First-principles data

Fe2CoPt5Ni2 (P4mm) | LDA | density of states within about 0.2 eV of the Fermi energy 1.130 states/eV per atom | spin polarisation in the vicinity of the Fermi level -42.60 % | highest spin magnetic moment among all atomic sites 2.904 μB
rock-salt zinc telluride (Fm-3m) | SevenNet-l3i5 (machine-learned potential) | total energy with respect to the P63mc structure (form 1) 299.4 meV atom⁻¹
RuNiAl4 (R-3m) | MACE-MPA-0 (machine-learned potential) | lowest ω_opt(Γ) (< 0 if imaginary) 85.99 cm⁻¹
Cu2NbN2Br (P-6m2) | SevenNet-l3i5 (machine-learned potential) | V/N 13.5 Å3/atom
BaPt2Se3 (P4_12_12) | SevenNet-l3i5 (machine-learned potential) (remark: without LO-TO splitting) | highest-frequency Γ mode without LO–TO splitting 270 cm⁻¹
MoFe2B4 (Immm) | PBE | density of states within about 0.2 eV of the Fermi energy 0.533 states/eV per atom | spin polarisation in the vicinity of the Fermi level -63.35 % | highest spin magnetic moment among all atomic sites 0.767 μB
Eu3STe2 (P-3m1) | HSE06 | magnetic moment per atom 3.50 μB/atom
VTaO4 (Cmc2_1) | PBEsol | highest spin magnetic moment among all atomic sites 1.872 μB